Computed values

When Eu2Si5N8 (Pmn21) is measured, the Curie temperature is 13 K (magnetic susceptibility).
Q: What does r²SCAN+U give for Eu2Si5N8 (Pmn21)?
A: The Curie temperature is 20 K, the mean-field transition temperature TMF is 43 K, the Weiss constant θ is 43 K, the width of the magnon spectrum is 6.1 meV, the quadratic spin-wave dispersion coefficient is 4.2 meV Å² and the exchange constant A is 0.13 pJ/m.

Q: What does r²SCAN shifted to the HSE06 gap give for BaSrCuO₃ (#44)?
A: The Abbe number Vd is 7.2.

Q: What does r²SCAN + spin-orbit coupling give for CrAg₈ (#139)?
A: The Cr orbital moment for magnetization along the c axis is -0.017 Bohr magnetons and the orbital moment μL of Cr for spins parallel to the a axis is -0.018 Bohr magnetons.

Q: What does r²SCAN with HSE06 band edges give for interstitial Ba in BaZnP2O7 (P-1) (in the growth that favours it most) (remark: further charges may be stable)?
A: The defect formation enthalpy with the Fermi energy at midgap is 5.29 eV.

Q: What does r²SCAN with HSE06 band edges give for a Si-for-vanadium substitution (Si_V) in AgMgVO₄ (#62) (remark: further charges may be stable)?
A: The (0/-) thermodynamic transition level above the valence band edge is 1.05 eV and the (0/-) thermodynamic transition level below the conduction band edge is 2.76 eV.

Q: What does r²SCAN+rVV10 give for Sr₈PdCu₂ (#12)?
A: The maximum ρλ over the transport axes is 62.2 ×10⁻¹⁶ Ω m².

Task: estimate the r²SCAN result for CuAlGeS₄ (#82).
Answer: Cu c-axis RMS displacement at 298 K 0.123 Å, Cu RMS displacement ⊥ c at 298 K 0.115 Å, Al c-axis RMS displacement at 298 K 0.086 Å, Al RMS displacement ⊥ c at 298 K 0.096 Å, Ge c-axis RMS displacement at 298 K 0.086 Å and Ge RMS displacement ⊥ c at 298 K 0.084 Å

Task: estimate the HSE06 + spin-orbit coupling result for holes in Ba₃Lu₂O₆ (#139).
Answer: maximum PF/τ at 300 K 24 ×10¹⁰ W/(m K² s), maximum PF/τ at 600 K 52 ×10¹⁰ W/(m K² s) and maximum PF/τ at 900 K 61 ×10¹⁰ W/(m K² s)

Task: estimate the r²SCAN result for TiCo₂Au (#123).
Answer: main component Vzz of the EFG tensor at Au -0.41 ×10²¹ V/m², electric field gradient asymmetry η at the gold nucleus 0.00, Au NQCC (absolute value) 5.44 MHz and highest pure quadrupole resonance frequency of gold 2.72 MHz

In experiments on LiI (Fm-3m), the zone-centre TO phonon is 144 cm⁻¹ (NaCl structure).
Q: What does SCAN give for rock-salt LiI?
A: The zone-center transverse-optic mode frequency ωTO is 124 cm^-1.

Q: What does HSE06 + spin-orbit coupling give for holes in Ba₂P₂S₆ (#14)?
A: The maximum PF/τ at 900 K is 27 ×10¹⁰ W/(m K² s).

Q: What does r²SCAN with HSE06 band edges give for Tb on Ba's site in Ba2Si5N8 (Pmn21) (site 2a at 0 0.14 0.37, in the growth that favours it most) (remark: further charges may be stable)?
A: The defect formation enthalpy with the Fermi energy at midgap is 0.48 eV.

Task: estimate the r²SCAN+rVV10 result for LaI (P63/mmc).
Answer: La 5d projected DOS at the Fermi level (states/eV per La atom) 0.27, La 4f projected DOS at the Fermi level (states/eV per La atom) 0.049 and I 5p projected DOS at the Fermi level (states/eV per I atom) 0.007

Q: What does r²SCAN give for NiIr₂Zn₄ (#139)?
A: The main component Vzz of the EFG tensor at Ir is -13.0 ×10²¹ V/m² and the electric field gradient asymmetry η at the iridium nucleus is 0.80.

Q: What does r²SCAN give for SrIr₂Si₂ (#70)?
A: The main component Vzz of the EFG tensor at Ir is -8.10 ×10²¹ V/m² and the electric field gradient asymmetry η at the iridium nucleus is 0.43.

Q: What does r²SCAN give for Ce₃NiPt₂Pb₂Sn (#38)?
A: The electric field gradient asymmetry η at the tin nucleus is 0.75.